First-principles data

Within r2SCAN meta-GGA, an O atom (bonded to 2 In and 2 Ga; 3.09 Å from the defect) at an O vacancy holding one H (charge +1; as H on metal; the missing O was bonded to 3 In and 1 Zn; nearest metals In at 2.1 Å, In at 2.3 Å, In at 2.4 Å, Zn at 2.4 Å and Zn at 3.0 Å) in amorphous InGaZnO<sub>4</sub> (remark: not checked against measurements; a learned potential made the glass; without the cell's charged background, about 0.2 eV higher per unit of positive charge; with the core hole its sign may differ) is found to have an initial-state O 1s binding-energy shift (relative to its element's mean in the defect-free film) of 0.20 eV and an initial-state O 1s binding-energy shift (relative to the same atom without the defect) of 0.08 eV.